Simulation summary

* Ag$_3$Au$_4$In (I4/mmm, tetragonal): r2SCAN free-carrier plasma frequency 7.30 eV, √⟨v_F²⟩ 12.1 ×10⁵ m/s, ρ$_0$ × λ 11.7 ×10⁻¹⁶ Ω m², lowest free-carrier plasma energy 6.32 eV, maximum plasma energy ħω_p 7.75 eV, ρλ along the most favorable axis 10.4 ×10⁻¹⁶ Ω m²
* Ti$_2$CrNi (Fm-3m, cubic): r2SCAN free-carrier plasma frequency 3.03 eV, √⟨v_F²⟩ 3.08 ×10⁵ m/s, ρ$_0$ × λ 18.1 ×10⁻¹⁶ Ω m², transport spin polarization P$_t$ 6 %
* La$_3$Cu$_3$Ag (C2/m, monoclinic): r2SCAN free-carrier plasma frequency 2.77 eV, √⟨v_F²⟩ 3.03 ×10⁵ m/s, ρ$_0$ × λ 20.9 ×10⁻¹⁶ Ω m², lowest free-carrier plasma energy 2.26 eV, maximum plasma energy ħω_p 3.46 eV, ρλ along the most favorable axis 13.9 ×10⁻¹⁶ Ω m²
* WPdPt$_{14}$ (P4/mmm, tetragonal): r2SCAN free-carrier plasma frequency 4.53 eV, √⟨v_F²⟩ 3.01 ×10⁵ m/s, ρ$_0$ × λ 8.22 ×10⁻¹⁶ Ω m², lowest free-carrier plasma energy 4.03 eV, maximum plasma energy ħω_p 4.77 eV, ρλ along the most favorable axis 7.79 ×10⁻¹⁶ Ω m²